Calculations on Al4PAsSb2 [Cm] (+1.5% uniaxial strain along [001]) with RS-DDH yield a theoretical min. direct gap of 1.567 eV.